Computed values

GeNb₄Te₈ (Imm2, No. 44)
functional: r²SCAN
calculated density: 6.78 g/cm3
E_hull (compound itself excluded from the hull): 86 meV/atom
cohesive energy (E_coh): 4.13 eV/atom
density of states at the Fermi energy: 0.35 per eV per atom

OsS₂ (Pnnm, No. 58)
functional: r2SCAN+rVV10
calculated density: 9.13 g/cm3
cohesive energy (E_coh): 5.41 eV/atom
experiment: OsS2 (Pa-3): cohesive energy = 5.19 eV per atom; OsS2 (cubic, Pa-3): density = 9.47 g/cm³

Au₂AgTiP₅ (Pm, No. 6)
functional: r2SCAN+rVV10
ΔHf: -0.3 eV/atom

TaZrInN₄ (P4₁, No. 76)
functional: r²SCAN
calculated density: 7.94 g/cm3
cohesive energy (E_coh): 6.14 eV/atom

TlMnAs (P4/nmm, No. 129)
functional: r²SCAN
maximum atomic magnetic moment μ_max: 3.89 Bohr magnetons
saturation magnetization: 0.00 T
modulus of the electron spin polarization P(EF): 0.00 %
energetic preference for ferromagnetism over the lowest-lying alternative ordering: -362 meV per magnetic atom

Nb₂Cu₃O₆ (P6/mmm, No. 191), spin-unpolarized
functional: r²SCAN
volume: 15 Å3/atom

Zn2SnSe4 (I-42m)
functional: HSE06
volume: 26 Å3/atom

SnInMn₂Ti₄ (P-4m2, No. 115), double counting: fixed, bands: pbesol, kelvin: 600
functional: PBEsol+DMFT at 600 K with a fixed double counting
magnetic-ion character at the poorer band edge in DMFT, set to 0 if gapless or if a wide band determines the gap: 0.00 %

Ni₂YLaTe₅ (P4mm, No. 99)
functional: r2SCAN+rVV10
calculated density: 6.97 g/cm3
E_hull (compound itself excluded from the hull): 270 meV/atom
cohesive energy (E_coh): 4.25 eV/atom
density of states at the Fermi energy: 0.36 per eV per atom

V₁₃BaO₁₈(11-20) surface (R-3, No. 148)
functional: r²SCAN
surface formation energy: 1.8 J/m2

TiAlN (P6₃/mmc, No. 194)
functional: r²SCAN
ΔHf: -1.2 eV/atom

VSnPt₂Se₆ (P2₁/m, No. 11)
functional: r2SCAN+rVV10
calculated density: 7.89 g/cm3
E_hull (compound itself excluded from the hull): 47 meV/atom
cohesive energy (E_coh): 4.26 eV/atom
density of states at the Fermi energy: 0.19 per eV per atom

HgAg₂SiTeS₃ (Cm, No. 8)
functional: G0W0 with spin-orbit coupling
computed bandgap energy: 1.2 eV

VBi₂CsO₆ (P-1, No. 2)
functional: r2SCAN+rVV10
ΔHf: -1.9 eV/atom

NaCaCd₂GeBi (P2₁/m, No. 11)
functional: r²SCAN
total magnetic moment per atom: 0.0 μ_B/atom

NiPdSi (P-62m)
functional: r²SCAN
modulus of elasticity in shear: 71 GPa
Young's modulus of elasticity: 191 GPa

Be₄As₂S (I-4m2, No. 119)
functional: r2SCAN+rVV10
B0: 90 GPa

W₂BiO₇ (P-1, No. 2)
functional: r2SCAN+U
maximum atomic magnetic moment μ_max: 0.32 Bohr magnetons
saturation magnetization: 0.00 T
energetic preference for ferromagnetism over the lowest-lying alternative ordering: -42 meV per magnetic atom

Ni₅N(100) surface (I4/m, No. 87), spin-unpolarized
functional: r²SCAN
E_vac − EF: 4.6 eV

K₂SeI₆ (P2₁/c, No. 14)
functional: HSE06
computed Eg^dir: 1.99 eV
computed energy gap including spin-orbit interaction: 1.66 eV

Mg₈GeSi₃O₁₆ (Cm, No. 8)
functional: r²SCAN
ΔHf: -2.9 eV/atom

Ni2TiO4 (Fd-3m)
functional: r2SCAN+U
volume: 10 Å3/atom

D019 GaFe₃
functional: r²SCAN
calculated density: 8.07 g/cm3
E_hull (compound itself excluded from the hull): 38 meV/atom
cohesive energy (E_coh): 4.30 eV/atom
density of states at the Fermi energy: 0.49 per eV per atom

NbSe (Pnma, No. 62)
functional: r2SCAN+rVV10
ΔHf: -0.8 eV/atom

CrSCl (I41/a)
functional: r2SCAN+rVV10
maximum atomic magnetic moment μ_max: 2.75 Bohr magnetons
saturation magnetization: 0.59 T
energetic preference for ferromagnetism over the lowest-lying alternative ordering: 5 meV per magnetic atom

NbNi₂Si (Pm, No. 6)
functional: r²SCAN
calculated density: 7.86 g/cm3
E_hull (compound itself excluded from the hull): 78 meV/atom
cohesive energy (E_coh): 5.66 eV/atom
density of states at the Fermi energy: 0.64 per eV per atom

FeF₃ (P6/mmm, No. 191)
functional: r²SCAN
maximum atomic magnetic moment μ_max: 4.01 Bohr magnetons
saturation magnetization: 0.00 T
energetic preference for ferromagnetism over the lowest-lying alternative ordering: -168 meV per magnetic atom
experiment: ordered moment = 4.07 μB (hexagonal tungsten bronze, for Fe, neutron diffraction); FeF3 (R-3c): saturation magnetisation = 0.004 T (300 K, weak ferromagnetic moment)

Zr3CO4 (R-3m)
functional: r2SCAN+rVV10
computed Eg^dir: 1.17 eV

MnGeS₃ (C222, No. 21)
functional: r2SCAN+rVV10
volume: 22 Å3/atom

CrZnF₄ (P-1, No. 2)
functional: r2SCAN+U
volume: 14 Å3/atom

thortveitite-type Co₂As₂O₇
functional: r2SCAN+U
total magnetic moment per atom: 0.0 μ_B/atom

Mo₂WN₆ (P6₃/mmc, No. 194)
functional: r²SCAN
ΔHf: -0.4 eV/atom